1. K₂CdN₁₂ [C2/m], neutral V(N) (site 4 of 6), 45-atom supercell: WC net magnetic moment of the simulation cell (spin only) 1 μ_B, max. atomic spin moment ms 0.337 μ_B
2. HgZn₃Se₄ [Cm], Al(Hg) (site 2 of 2), doped with 16.7% aluminum: HSE calculated largest Eg near the Fermi energy 1.533 eV, calculated E_LUMO − E_HOMO 0.000 eV
3. Rb3KAu2Sb2 [Pm], Na substituting for Rb (site 1 of 3), 1 in 12: optB88-vdW (remark: doubtful: it includes the strain energy of another functional's geometry) ΔE_sub 0.44 eV
4. BaSn₂Te₃ [Pmc2₁]: r²SCAN electron effective mass 0.23 m₀
5. B₃AlNAs₂P [Amm2]: GGA-PBEsol atomic volume 12.6 Å^3/atom
6. Ti₃Ni₄ [R3̄], Ta(Ni) (14-fold site), 1 out of 16: GGA-PBEsol near-Fermi-level density of states (DOS, window half-width ≈ 0.4 eV) 0.983 states/eV per atom
7. CaNiAgGe [P4/nmm], (100) surface, 7.9 Å film: MS-B86bl (remark: doubtful: it includes the strain energy of another functional's geometry) surface energy per unit area 0.75 J/m²
8. (001) rock-salt PbPo surface, t_film = 16.4 Å: rVV10 ionisation energy 4.63 eV
9. SrCa₃Rh [P1̄]: r²SCAN near-Fermi-level density of states (DOS, window half-width ≈ 0.2 eV) 0.609 states/eV per atom
10. InAl₇P₂As₆ [Pm], Pb(Al) (site 6 of 7), 1 out of 14: r²SCAN lattice parameter along the a axis 7.032 Å, unit-cell parameter b 4.041 Å, c 13.41 Å, average nearest-neighbor distance at the 4-coordinate dopant site 2.737 Å, relative variation of the volume per atom 2.414 %
11. Hg₂TeBr₃ [P2₁/c], neutral Liᵢ, relative to the pure elements, supercell of 24 atoms: HSE06+D3(BJ) (remark: doubtful: it includes the strain energy of another functional's geometry) E_form -1.64 eV
12. MnS₂O₆F₂ [P3̄], neutral V(O), relative to the pure elements, supercell of 33 atoms: LDA (remark: doubtful: it includes the strain energy of another functional's geometry) E_form 2.77 eV
13. (100) La₅GaSe₄ surface [I4/m], t_film = 9.6 Å: GGA-PBEsol surface energy per unit area 0.90 J/m²
14. (001) Ti₂NbCo₃ surface [Imma], t_film = 17.6 Å: r²SCAN near-Fermi-level density of states (DOS, window half-width ≈ 0.2 eV) 0.759 states/eV per atom
15. BaAgSn [P2₁3]: r²SCAN near-Fermi-level density of states (DOS, window half-width ≈ 0.4 eV) 0.536 states/eV per atom
16. RuPt₂ [I4/mmm]: HSE near-Fermi-level density of states (DOS, window half-width ≈ 0.4 eV) 0.927 states/eV per atom